DFT results

- amorphous Ge24Te76: r2SCAN+D3 (remark: a learned potential made the glass) energy of formation 0.0637 eV atom⁻¹
- melt-quenched amorphous Sb17Se70Si13: r2SCAN+D3 (remark: a learned potential made the glass) energy of formation -0.219 eV atom⁻¹
- melt-quenched amorphous Ge0.4Se0.6: r2SCAN+D3 (remark: a learned potential made the glass) energy of formation -0.179 eV atom⁻¹
- melt-quenched amorphous Ge30S37.2Se22.8Si10: r2SCAN+D3 (remark: a learned potential made the glass) energy of formation -0.314 eV atom⁻¹
- melt-quenched amorphous Si0.68Al0.25Y0.07OxNy (N/(N+O) = 0.13): DFT (r2SCAN) (remark: a learned potential made the glass) energy of formation -2.714 eV atom⁻¹
- amorphous Ge31Sb25Se34.8Te9.2: r2SCAN+D3 (remark: a learned potential made the glass) energy of formation -0.0515 eV atom⁻¹
- melt-quenched amorphous As26Ge34Te40: r2SCAN+D3 (remark: a learned potential made the glass) energy of formation 0.0815 eV atom⁻¹
- melt-quenched amorphous Sb21Se79: r2SCAN+rVV10 (remark: a learned potential made the glass) formation energy E_f -0.0344 eV atom⁻¹
- amorphous As41Te39.5Se19.5: r2SCAN+D3 (remark: a learned potential made the glass) energy of formation 0.0707 eV atom⁻¹
- melt-quenched amorphous Sr0.54Si0.4Al0.06O1.43: DFT (r2SCAN) (remark: a learned potential made the glass) energy of formation -3.181 eV atom⁻¹
- melt-quenched amorphous As24Ga10Ge11.5Se54.5: r2SCAN+D3 (remark: a learned potential made the glass) energy of formation -0.201 eV atom⁻¹
- amorphous Si63Y25Ta12 oxide: DFT (r2SCAN) (remark: a learned potential made the glass) energy of formation -3.124 eV atom⁻¹
- melt-quenched amorphous Al0.55Ta0.45O1.95: DFT (r2SCAN) (remark: a learned potential made the glass) energy of formation -3.042 eV atom⁻¹
- melt-quenched amorphous Si0.39Sr0.39Mg0.22OxNy (N/(N+O) = 0.23): DFT (r2SCAN) (remark: a learned potential made the glass) energy of formation -2.62 eV atom⁻¹
- melt-quenched amorphous Si0.68Al0.25Y0.07O1.84: DFT (r2SCAN) (remark: a learned potential made the glass) energy of formation -3.006 eV atom⁻¹
- melt-quenched amorphous Mg0.5Al0.3Si0.2O1.35: DFT (r2SCAN) (remark: a learned potential made the glass) energy of formation -2.966 eV atom⁻¹
- amorphous As39Ga11.5Se49.5: r2SCAN+D3 (remark: a learned potential made the glass) energy of formation -0.165 eV atom⁻¹
- amorphous Al56Si44 oxynitride with 10% N: DFT (r2SCAN) (remark: a learned potential made the glass) energy of formation -2.798 eV atom⁻¹
- melt-quenched amorphous Si0.64Ta0.36OxNy (N/(N+O) = 0.34): DFT (r2SCAN) (remark: a learned potential made the glass) energy of formation -2.189 eV atom⁻¹
- amorphous Mg46Si42La12 oxide: DFT (r2SCAN) (remark: a learned potential made the glass) energy of formation -3.054 eV atom⁻¹
- melt-quenched amorphous As27Ga13Ge18Se7.6Te34.4: r2SCAN+D3 (remark: a learned potential made the glass) energy of formation -0.0458 eV atom⁻¹
- melt-quenched amorphous La0.48Si0.47Ti0.05OxNy (N/(N+O) = 0.4): DFT (r2SCAN) (remark: a learned potential made the glass) energy of formation -2.551 eV atom⁻¹
- melt-quenched amorphous As24Ga14Ge11.5Se50.5: r2SCAN+D3 (remark: a learned potential made the glass) energy of formation -0.227 eV atom⁻¹
- amorphous Ge24Sb10Ga8Se58: r2SCAN+D3 (remark: a learned potential made the glass) energy of formation -0.254 eV atom⁻¹